P diffusion along the Σ3 (111)[1-10] symmetric tilt grain boundary in fcc Cu
functional: RPBE
remark: the same calculation in r2SCAN missed its lab check
energy of the substitutional P above the most stable state of P there: 0.00 eV
energy of the pair of substitutional P and a vacancy on Cu sites above the most stable state of P there: 0.78 eV
energy of the P interstitial or interstitialcy above the most stable state of P there: 1.83 eV